Computed values

Formula	Symmetry	Case	experiment	Theory	Remark	Result
trigonal ScAgS2	P-3m1	keeping the ScAgSe2 lattice	-	HSE06 hybrid DFT	-	calculated Eg (direct) 2.816 eV
cubic K2NaIrH6	Fm-3m	under biaxial strain of +1.6% in the (110) plane, other dimensions fixed	-	HSE06 hybrid DFT	-	calculated Eg (direct) 3.795 eV
triclinic ordered BaGaTa0.5Nb0.5O5	P-1	under biaxial strain of +2.4% in the (001) plane, other dimensions fixed	-	r2SCAN meta-GGA	-	calculated Eg (direct) 3.597 eV
orthorhombic Rb2Pd3Se4	Fmmm	keeping the Cs2Pd3Se4 lattice	-	HSE06 hybrid DFT	-	calculated Eg (direct) 1.970 eV
tetragonal CsBeAs	P4/nmm	-	-	HSE06 hybrid DFT	-	calculated Eg (direct) 1.264 eV; hole effective mass mh* harmonically averaged over directions 0.279 m_0
zinc-blende SiGe	F-43m	-1.2% biaxial strain in the (110) plane	-	HLE17	-	calculated Eg (direct) 1.772 eV
trigonal Ca3Zn5O8	P3m1	-	-	r2SCAN meta-GGA	-	calculated Eg (direct) 1.528 eV
orthorhombic ordered In0.25Al0.75P0.5As0.5	Cmm2	-	-	evGW@r2SCAN	-	calculated Eg (direct) 2.056 eV
rhombohedral LaAlO3	R-3c	+2.25% shear strain between [1-100] and [11-20]	unstrained LaAlO3 (perovskite, R-3c): band gap = 5.6 eV	r2SCAN0	-	calculated Eg (direct) 6.246 eV
monoclinic Si6GeCSn4	C2	under biaxial strain of +1.2% in the (001) plane	-	HISS	doubtful	calculated Eg (direct) 0.419 eV
monoclinic Ag2ZnSiSSe3	Cm	under biaxial strain of -0.8% in the (100) plane	-	r2SCAN meta-GGA	-	calculated Eg (direct) 1.117 eV
monoclinic ordered Ba1.5Sr0.5Ag2Te3	Cm	-	-	r2SCAN meta-GGA	-	calculated Eg (direct) 1.741 eV